Q: What does r2SCAN give for orthorhombic Au4Ga4Y3 in Immm?
A: The imaginary part of the dielectric constant due to interband transitions at 3 eV is 11 and the imaginary part of the dielectric constant due to interband transitions at 5 eV is 6.7.

Q: What does r2SCAN give for orthorhombic NiTi in Pnma?
A: The imaginary part of the dielectric constant due to interband transitions at 0.5 eV is 79, the imaginary part of the dielectric constant due to interband transitions at 0.75 eV is 51, the imaginary part of the dielectric constant due to interband transitions at 1 eV is 47, the imaginary part of the dielectric constant due to interband transitions at 1.25 eV is 38, the imaginary part of the dielectric constant due to interband transitions at 1.5 eV is 28 and the imaginary part of the dielectric constant due to interband transitions at 2 eV is 21.

Q: What does r2SCAN give for tetragonal Ag15InSn4 in P4/mmm?
A: The imaginary part of the dielectric constant due to interband transitions at 3 eV is 8.4 and the imaginary part of the dielectric constant due to interband transitions at 5 eV is 4.3.

Q: What does r2SCAN give for orthorhombic B4TaV2 in Immm?
A: The imaginary part of the dielectric constant due to interband transitions at 3 eV is 14 and the imaginary part of the dielectric constant due to interband transitions at 5 eV is 11.

Q: What does r2SCAN give for orthorhombic Ac2Ag2In in Cmmm?
A: The imaginary part of the dielectric constant due to interband transitions at 3 eV is 9.0 and the imaginary part of the dielectric constant due to interband transitions at 5 eV is 4.5.

Task: estimate the r2SCAN result for TmNiSi2 in Cmcm.
Answer: imaginary part of the dielectric constant due to interband transitions at 0.5 eV 45, imaginary part of the dielectric constant due to interband transitions at 0.75 eV 25, imaginary part of the dielectric constant due to interband transitions at 1 eV 18, imaginary part of the dielectric constant due to interband transitions at 1.25 eV 15, imaginary part of the dielectric constant due to interband transitions at 1.5 eV 16 and imaginary part of the dielectric constant due to interband transitions at 2 eV 17

Task: estimate the r2SCAN result for monoclinic AgAu4Pd3 in C2/m.
Answer: imaginary part of the dielectric constant due to interband transitions at 3 eV 10 and imaginary part of the dielectric constant due to interband transitions at 5 eV 4.8

Task: estimate the r2SCAN result for monoclinic Ca3Rh2Si4 in C2/m.
Answer: imaginary part of the dielectric constant due to interband transitions at 0.5 eV 38, imaginary part of the dielectric constant due to interband transitions at 0.75 eV 28, imaginary part of the dielectric constant due to interband transitions at 1 eV 23, imaginary part of the dielectric constant due to interband transitions at 1.25 eV 17, imaginary part of the dielectric constant due to interband transitions at 1.5 eV 15 and imaginary part of the dielectric constant due to interband transitions at 2 eV 15